Calculated properties

Task: estimate the HSE06 result for InAlSb2 (P-4m2) (biaxial ε∥ = +1.6%, (001) plane).
Answer: computed Eg (direct) 1.028 eV, total energy per atom referenced to zero strain 3.820 meV atom⁻¹ and mean in-plane stress σ∥ (positive = tensile) 1.173 GPa